Simulation summary

When a Mn-on-Si substitution (Mn_Si) in β-silicon carbide (3C polytype, charge +1, spin 1, about Td symmetry, nucleus: Si with 4 C at 1.88 to 1.89 Å, 4.36 Å from the atom with the most spin, mean of 6 alike) is calculated with HSE06 (remark: may be spin-contaminated; the isotropic part lacks core polarization), the isotropic hyperfine interaction with the ²⁹Si nucleus is -0.58 MHz and the axial spin-dipolar term b of the ²⁹Si A-tensor (A∥ = a_iso + 2b) is -0.23 MHz.